DFT results

Formula  Space group  Case  Functional  Remark  Calculated band gap E_g [eV]  measured
ZrTi3Si4  Pm, No. 6  +3.6% shear, axes [100] and [010]  optB88-vdW  -  0.0  -
Ge3Sn  R3m  -  rev-vdW-DF2  -  0.0  -
TiO2  P42/nmc  -  HSE06  -  4.0  TiO2 (TiO2(B)): band gap 3.0 eV (n-type)
CrNiSe2  P-3m1, No. 164  +1.6% [1-100] uniaxial strain  HSEsol  -  0.0  -
Na3TlF6  Fm-3m, No. 225  -  HSE06  -  5.4  -
Sn3S4Se2  Cm, No. 8  (001)-plane biaxial strain: -2.25%  GW (G₀W₀@PBE)  -  1.5  -
AgNa3O2  R-3m, No. 166  -  AM05  -  1.3  -
theta-alumina  -  -  HSE06@PBE  -  6.3  band gap 7.4 eV (θ)
titanium orthosilicate  C2, No. 5  -  HSE06+D3(BJ)-ATM  -  5.7  -
tetragonal BiOCl  P4/nmm  +4.5% uniaxial strain along [110], other dimensions held  HSE06@PBE  -  3.5  unstrained BiOCl (P4/nmm): band gap 3.4 eV
CuNiF4  Cmmm, No. 65  -  WC  -  0.0  -
Na4Ag4SeSTe2  I4mm, No. 107  -  r²SCAN  -  0.6  -
aluminum tantalate  I-4m2, No. 119  cell parameters taken from ScTaO4  HSE06  -  3.9  -
cubic potassium cadmium fluoride  Pm-3m, No. 221  -  PBEsol  -  2.9  -
ZrGeO4  I-4m2  at 4 GPa  HSE06@PBE  -  4.8  -
Cs2PbHgBr6  P4/mmm, No. 123  -  r²SCAN  doubtful: the gap is so narrow that the bands may be crossed or inverted  0.1  -
Sn2Si3C5  P3m1, No. 156  -  PW91  -  1.1  -
antifluorite silver telluride  -  -  B3LYP  doubtful: the run may have ended in a false, metastable or unconverged electronic or spin state  0.0  Ag2Te (P21/c): band gap 0.06 eV
LaRe3Si2  P6/mmm, No. 191  (0001)-plane biaxial strain: +1%  rSCAN  -  0.0  -
BaGd  Pm-3m, No. 221  -  r²SCAN  -  0.0  -
Ga3AlN4  Pm, No. 6  (001)-plane biaxial strain: -0.75%  PBEsol  -  2.4  Al0.25Ga0.75N (alloy): optical gap 4.2 eV (film, nanostructure, 10 K, approximate absorption edge, waveguide layer in GaN quantum dot heterostructure, photoluminescence excitation)
zirconium silicate  P63mc, No. 186  (0001)-plane biaxial strain: +2%  LAK  -  4.9  unstrained ZrSiO4 (amorphous): band gap 6.0 eV
Cd3ZnSe4  Cm, No. 8  -  PBE  -  0.7  -
Ge2BiSbTe5  P3m1  -  LDA  -  0.4  -
B-tantalum pentoxide  C2/c, No. 15  -  r²SCAN  -  3.6  Ta2O5 (phase not stated): band gap 4.2 eV (300 K)
GaB5P3As3  P3m1, No. 156  +1.5% [0001] uniaxial strain, lateral dimensions fixed  WC  -  0.0  -
YSc2InN4  P2/m, No. 10  -  PBE  -  0.8  -
ruthenium diselenide  Pnnm, No. 58  -2.4% [010] uniaxial strain  PBE0  -  2.1  unstrained RuSe2 (pyrite, Pa-3): optical gap 1.0 eV (polycrystal)
Ba4HfO6  R-3c, No. 167  +1.5% [0001] uniaxial strain  PBE  -  3.2  -
HgZnSeTe  R3m  -  TPSS  -  0.0  -
Cu2InAlO4  P-3m1, No. 164  (10-10)-plane biaxial strain: -1.5%  HSE06  -  2.3  -
TiVCo2Si2  Pmn21, No. 31  -  PBEsol  -  0.0  -